Calculated properties

Compound; Space group; Theory; Result
Cr2OsO6 (chromium osmium oxide); P4_2/mnm; r²SCAN+U; computed Eg^dir 0.37 eV
KCuMoS4 (potassium copper molybdenum sulfide); I-4; HSE06; computed Eg^dir 2.44 eV
double perovskite Ca2ScNbO6; -; HSE06; computed Eg^dir 4.91 eV
Ca3MgSe4 (calcium magnesium selenide); Pm-3m; r²SCANh; "computed Eg^dir 2.35 eV; computed band-gap energy (incl. SOC) 2.21 eV; density ρ 3.84 g/cm³"
LiSc4AlSe8 (lithium scandium aluminum selenide); F-43m; r2SCAN; computed Eg^dir 1.04 eV
Ba2CePtO6 (barium cerium platinum oxide); Fm-3m; HSE06; "computed Eg^dir 3.33 eV; density ρ 7.93 g/cm³; E_hull (compound itself excluded from the hull) -42 meV/atom"
Sr2ScRuO6 (strontium scandium ruthenium oxide); P2_1/c; HSE06; computed Eg^dir 2.05 eV
NbSeF2; P4/nmm; r²SCAN+rVV10; computed Eg^dir 0.53 eV